First-principles data

Task: estimate the r²SCAN result for the (520) surface of Ti3Al2O (P4132).
Answer: surface energy 2.13 J/m2